Computed values

(0001)-oriented β-Si$_3$N$_4$ covered by OH and NH species at respective areal densities of 6.0 and 6.0 per nm², etch step (*N)2(*NH)Si(OH) + HF(g) + HF(g) → (*N)2SiF(OH)···*NH2 + HF(g) (HF adding across the Si-N back bond (to *NH), with a second HF as the proton's relay), 1.50 nm² slab model; HSE06-D3(BJ)//r2SCAN+rVV10 (remark: one edge is a state of the slab's back; the surface is metastable, as it has a lower form); theoretical HOMO–LUMO gap of the thin slab before the step, including surface states 5.02 eV; vacuum-aligned HOMO level of the starting slab -7.26 eV; vacuum-aligned LUMO level of the starting slab -2.24 eV; theoretical thin-slab band gap including surface states after the reaction step and removal of any gaseous product 5.02 eV; highest occupied energy level of the slab relative to vacuum after the reaction step and removal of any gaseous product -6.86 eV; lowest unoccupied eigenvalue of the reacted slab, referenced to the vacuum level, with no gas-phase products present -1.84 eV